When MnCr₂Se₂O₁₀ (No. 12) is calculated with r2SCAN, the net moment is 0.33 μB/atom.
When Sr₂CoWS₆ (No. 225) is calculated with LDA, the net moment is 0.13 μB/atom.
We ran r2SCAN on MnNi₆Pt (No. 123) and found that its net moment is 0.30 μB/atom.
When Mn2SSe (R-3m) (+1.2% biaxial strain in the (11-20) plane) is calculated with PBEsol (remark: not the ground state), the net moment is 2.10 μB/atom.